Calculated properties

According to rVV10, Ag2CdP2S6 (C2/c) has a conduction-band effective mass of 0.24 m₀.